{"formula": "intermediate of the gas-phase ligand exchange Ru(CH2CHCH2)2(cod) + BH3 → RuH(CH2CHCH2)(cod) + BH2CH2CHCH2", "case": "singlet, with both the old and the new bonds; cod: 1,5-cyclooctadiene", "xc": "ωB97X-D3(BJ)", "r(Ru–C) of the scissile bond [Å]": 2.31, "Mayer bond order for the ruthenium–carbon bond that undergoes cleavage in the reaction": 0.90, "r(B–H) of the scissile bond [Å]": 1.35, "Mayer bond order for the boron–hydrogen bond that undergoes cleavage in the reaction": 0.46, "r(Ru–H) for the bond made in the reaction [Å]": 1.69, "Mayer bond order of the new Ru–H bond made by the reaction": 0.44}
{"formula": "gas-phase reaction Ru(C2H5)Cp(CO)2 + Si(CH3)(OSiH3)3 → Ru(CH3)Cp(CO)2 + Si(OSiH3)3(CH2CH3)", "case": "second reactant: a molecular model of a methyl; surface modeled: a low-k organosilicate", "xc": "ωB97X-D3(BJ)", "d(Ru-C) for the reacting bond of reactant 1 [Å]": 2.13, "Mayer's bond order for the reacting ruthenium-carbon bond in the first-listed reactant": 0.91, "Hirshfeld charge q_Ru in reactant 1 [e]": 0.33, "Si–C interatomic distance for the bond undergoing reaction in the second reactant [Å]": 1.84, "Mayer bond index for the Si-C bond that reacts in the second reactant": 1.22, "Hirshfeld stockholder charge on the Si atom where the second reactant reacts [e]": 0.57}